First-principles data

[DFT (PBEsol)] MgB₄ (magnesium tetraboride) (Pnma, No. 62), Ag substitutional on Mg, site fraction 1/8: ΔE_sub = 2.2 eV
[r2SCAN meta-GGA] ScCu₉Ga₂ (R3̄m, No. 166), Si substitutional on Ga, site fraction 1/8: ΔE_sub = 0.6 eV
[r2SCAN meta-GGA] In2Ga2N3As (R3m), Zn substituting for In (4-fold site), 1 in 8 (remark: doubtful): ΔE_sub = 0.0 eV
[MACE-MPA-0 (machine-learned potential)] CaAuP (P6₃/mmc, No. 194), As substitutional on P, site fraction 1/8: ΔE_sub = 0.1 eV
[HSE06+D3(BJ)] Hf₃STe₅ (P3m1, No. 156), As substitutional on Te (site 5 of 5), site fraction 1/20 (remark: doubtful: it includes the strain energy of another functional's geometry): ΔE_sub = 1.2 eV
[DFT (PBEsol)] Ca₂PtPd₃Ga₄ (C222, No. 21), Si substitutional on Ga (site 2 of 3), site fraction 1/12: ΔE_sub = 0.0 eV
[MACE-MPA-0 (machine-learned potential)] Ca₂Pt₃Sn (R3̄m, No. 166), Pd substitutional on Pt, site fraction 1/12: ΔE_sub = 0.2 eV
[HSE06 hybrid DFT] monoclinic sodium aluminum fluoride, Ge substitutional on Al, site fraction 1/4 (remark: doubtful: two programs disagree under PBEsol): ΔE_sub = 7.1 eV
[WC] BaSb₂P (C2/m, No. 12), Rb substitutional on Ba, site fraction 1/8 (remark: doubtful: it includes the strain energy of another functional's geometry): ΔE_sub = 1.7 eV
[DFT-LDA] HfGa2-type TiAl₂, Ag substitutional on Al (next to 8 Al and 4 Ti), site fraction 1/16 (remark: doubtful: it includes the strain energy of another functional's geometry): ΔE_sub = 0.5 eV
[r²SCAN+D3(BJ)] HfTiSe₃Te (P2₁/m, No. 11), In substitutional on Ti, site fraction 1/4: ΔE_sub = 2.6 eV
[r²SCAN+rVV10] Ga₂Se₂Te (I4₁md, No. 109), Ni substitutional on Ga, site fraction 1/16 (remark: doubtful: it includes the strain energy of another functional's geometry): ΔE_sub = 2.0 eV